First-principles data

InGaAsSb (space group No. 99) was studied in LDA, where its average DOS within approximately ±0.2 eV of the Fermi level equals 0.373 states/eV per atom and its average electron speed at the Fermi level equals 8.019 10⁵ m/s.
Within rev-vdW-DF2, a two-dimensional (2D) nanosheet of ZrTi2Te6 (space group No. 162) (1 layer thick) is found to have an average DOS within approximately ±0.2 eV of the Fermi level of 0.500 states/eV per atom.
The (10-10) surface of SrPd2Al (space group R-3m) (10.0 Å film) was studied in HSE06 (remark: doubtful), where its average DOS within approximately ±0.2 eV of the Fermi level equals 0.394 states/eV per atom.
Within HSE06, NbWMo (space group No. 107) is found to have an average DOS within approximately ±0.2 eV of the Fermi level of 0.326 states/eV per atom and an average electron speed at the Fermi level of 9.237 10⁵ m/s.
The (100) surface of HfPd2Si2 (space group I4/mmm) (5.8 Å film) was studied in HSE06, where its average DOS within approximately ±0.2 eV of the Fermi level equals 0.372 states/eV per atom.
Within HSE12s, NbMo2S2Se4 (space group No. 8) is found to have an average DOS within approximately ±0.2 eV of the Fermi level of 0.320 states/eV per atom.
RhCo3Pt2 (space group No. 164) was studied in SOGGA, where its average DOS within approximately ±0.2 eV of the Fermi level equals 1.198 states/eV per atom, its near-EF spin polarization equals -53.97 % and its largest atomic spin magnetic moment equals 1.918 μ_B.
Ti2Au2C (10-11) (space group No. 166) (slab thickness = 5.2 Å) was studied in PBEsol, where its average DOS within approximately ±0.2 eV of the Fermi level equals 0.529 states/eV per atom.
A (101)-oriented slab of TaCu (~10 Å slab cut parallel to {221} of the cubic parent structure, with Ni occupying the outermost Cu sites) was studied in HSE06, where its average DOS within approximately ±0.2 eV of the Fermi level equals 0.562 states/eV per atom.
The (10-11) surface of Pd6AuIn8 (space group R-3) (12.5 Å film) was studied in HSE06, where its average DOS within approximately ±0.2 eV of the Fermi level equals 0.394 states/eV per atom.
Within r2SCAN+SOC, Ba2SrMg (space group No. 123) is found to have an average DOS within approximately ±0.2 eV of the Fermi level of 1.170 states/eV per atom and an average electron speed at the Fermi level of 2.711 10⁵ m/s.
A (010)-oriented slab of AuAg4Sn (approximately 9 Å thick, indexed in the unit cell of the ordered structure) was studied in HSEsol, where its average DOS within approximately ±0.2 eV of the Fermi level equals 0.289 states/eV per atom.
Within HSE06, the (001) surface of AgCu (space group Cmmm) (12.4 Å film) is found to have an average DOS within approximately ±0.2 eV of the Fermi level of 0.225 states/eV per atom.
Within OFR2, TiRu3Al2 (010) (space group No. 65) (slab thickness = 12.7 Å) is found to have an average DOS within approximately ±0.2 eV of the Fermi level of 0.802 states/eV per atom.
Within LDA, VO (100) (space group No. 129) (slab thickness = 7.0 Å) is found to have an average DOS within approximately ±0.2 eV of the Fermi level of 0.843 states/eV per atom.
Within PBEsol, SrRhAs (11-20) (space group No. 194) (slab thickness = 8.3 Å) is found to have an average DOS within approximately ±0.2 eV of the Fermi level of 0.648 states/eV per atom.